HSEsol predicts that tetragonal AlBSb2 (space group No. 122) has a reciprocal of the direction-averaged inverse hole effective mass of 0.327 m₀.